[HISS] zinc-blende SiC, magnesium dopant on a silicon site (Mg_Si), net spin 3 μB at charge +1 and 2 μB at charge 0: offset ΔQ of the potential energy curve minima for charge states +1 and 0 = 0.90 amu^½ Å, maximum ionic displacement between the +1 and 0 charge states = 0.07 angstrom
[hybrid DFT (HSE06)] corundum (Al2O3), carbon–hydrogen complex (C_O–H_i), net spin 0 μB at charge +3 and 1 μB at charge +2, in a metastable form at charge +2 (remark: it has rearranged away from the named sites; one charge is never the lowest (negative U)): offset ΔQ of the potential energy curve minima for charge states +3 and +2 = 3.50 amu^½ Å, maximum ionic displacement between the +3 and +2 charge states = 0.66 angstrom
[DFT (r2SCAN)] β-Ga2O3, bismuth dopant on a gallium site (Bi_Ga), on the Ga site with 6 O neighbours at a mean 2.00 Å, net spin 1 μB at charge +1 and 0 μB at charge 0: offset ΔQ of the potential energy curve minima for charge states +1 and 0 = 1.79 amu^½ Å, maximum ionic displacement between the +1 and 0 charge states = 0.13 angstrom
[hybrid DFT (HSE06)] ordered Hf0.5Zr0.5O2 (Pc), nitrogen interstitial (N_i), net spin 0 μB at charge +3 and 1 μB at charge +2, in a metastable form at charge +3: offset ΔQ of the potential energy curve minima for charge states +3 and +2 = 2.87 amu^½ Å, maximum ionic displacement between the +3 and +2 charge states = 0.34 angstrom
[HISS] wurtzite AlN (P6_3mc), arsenic dopant on an aluminum site (As_Al), net spin 1 μB at charge -1 and 0 μB at charge -2 (remark: one charge is never the lowest (negative U)): offset ΔQ of the potential energy curve minima for charge states -1 and -2 = 1.85 amu^½ Å, maximum ionic displacement between the -1 and -2 charge states = 0.23 angstrom
[HISS] wurtzite GaN (P6_3mc), arsenic–boron complex (As_N–B_Ga), net spin 1 μB at charge +1 and 0 μB at charge 0: offset ΔQ of the potential energy curve minima for charge states +1 and 0 = 1.48 amu^½ Å, maximum ionic displacement between the +1 and 0 charge states = 0.17 angstrom
[DFT (r2SCAN)] β-Si3N4 (P6_3/m), silicon–hydrogen complex (Si_N–H_i), on the N site with 3 Si neighbours at a mean 1.74 Å, net spin 1 μB at charge +1 and 0 μB at charge 0 (remark: one charge is never the lowest (negative U)): offset ΔQ of the potential energy curve minima for charge states +1 and 0 = 2.55 amu^½ Å, maximum ionic displacement between the +1 and 0 charge states = 0.35 angstrom
[hybrid DFT (HSE06)] monoclinic HfO2, sulfur–vacancy complex (S_O–Vac_O), on the O site with 3 Hf neighbours at a mean 2.08 Å and the O site with 3 Hf neighbours at a mean 2.08 Å, net spin 1 μB at charge -1 and 0 μB at charge -2 (remark: it has rearranged away from the named sites; one charge is never the lowest (negative U)): offset ΔQ of the potential energy curve minima for charge states -1 and -2 = 2.99 amu^½ Å, maximum ionic displacement between the -1 and -2 charge states = 0.12 angstrom